amorphous SiO2 with 4.1 OH per nm², reaction [C4H9O3P]H* + MoOCl4 → [C4H9O3P]MoOCl3* + HCl at a full inhibitor layer of butylphosphonic acid (bound by BuPO3H2 + OH* → PC4H10O3* + H2O; 3.4 per nm²), 1.45 nm² cell by HSE06-D3(BJ)//r2SCAN+rVV10 (remark: not checked against measurements; a chelated product may be lower; one patch of a glass that a learned potential made; the slab has a lower form) -> reaction energy between isolated reactants and isolated products -0.16 eV
the gas-phase dissociation TaEtCl4⁺ → TaEtCl3 + Cl⁺ by ωB97M-V//ωB97X-D3(BJ) (remark: not checked against measurements) -> ΔE_diss(0 K) 8.04 eV
Ni5Al3 (space group Cmmm), interstitial Al, with the a axis shorter than b by RPBE + transition-state theory with r2SCAN vibrations (remark: the same calculation in r2SCAN missed its lab check on diffusion in compounds; its lowest form is Al on Ni's site plus Ni interstitial; a lower path may exist) -> lg D of the migrating defect in the [010] direction (b axis), D in cm² s⁻¹, 300 °C -13.3
NH2/NH-terminated amorphous Si3N4 (4.3 NH2/nm², 4.3 NH/nm²), reaction N-H* + Ru(EtCp)2 → N-Ru(EtCp)* + EtCpH (Ru(EtCp)2 = bis(ethylcyclopentadienyl)ruthenium) at a full inhibitor layer of methanesulfonic acid (bound by MeSO3H + NH2* → CH3SO3* + NH3; 3.4 per nm²), surface cell area 1.16 nm², p = 10 Pa by transition-state theory on ωB97M-V//r2SCAN+rVV10 (remark: not checked against measurements; a higher saddle may lie on the way; its edge-sharing tetrahedra may be unusually reactive; one patch of a glass that a learned potential made; the slab has a lower form; with estimated vibrations) -> Arrhenius activation energy for reaction from the adsorbed state (250 °C) 4.52 eV, log10 of the surface reaction rate constant relative to the adsorbed state, k in s⁻¹, T = 250 °C -30.6, log10(k_rev/s⁻¹) at 250 °C 4.1, log10 of the reaction probability per impingement at T = 250 °C -41.3